DFT results

* hexagonal NaZn4Sb3 (space group P-6m2): r2SCAN+rVV10 calculated band gap 0.00 eV
* hexagonal Mn3Fe3SiP2 (space group P-62m): DFT (PBE) energy of formation -0.48 eV/atom
* monoclinic HfClF3 (space group C2/m): hybrid DFT (HSE06) energy of formation -3.31 eV/atom
* tetragonal Pb2MgF6 (space group I4/mmm): PBE0 volume 13.7 Å³/atom
* rhombohedral ordered In0.5Ga0.5Te (space group R3m): DD-r2SCANH with spin-orbit coupling calculated band gap 1.01 eV
* Rb4RuO5 (space group C2): hybrid DFT (HSE06) volume 20.9 Å³/atom
* AgF3 (space group P6122): DFT (r2SCAN) density 4.85 g/cm³, energy above competing phases -32 meV/atom, cohesive energy 2.53 eV/atom
* hexagonal Ca2PtGe3 (space group P6/mmm): DFT (r2SCAN) net moment 0.00 μB/atom
* tetragonal Mn3Ni6Tl (space group I4/mmm): r2SCAN+rVV10 net moment 0.00 μB/atom
* orthorhombic YBeScO4 (space group Pnma), gap: HSE06, wavelength: 589, thickness: 500: an independent-particle absorption spectrum (r2SCAN, shifted to HSE06's gap) calculated height of the onset of absorption above the band gap 0.18 eV, refractive index at 589 nm 1.89, birefringence at 589 nm 0.055
* AgMn2FeTe4 (space group P2221): DFT (r2SCAN) net moment 0.00 μB/atom
* orthorhombic Ba2MnBi2 (space group Ibam): DFT (r2SCAN) energy of formation -0.92 eV/atom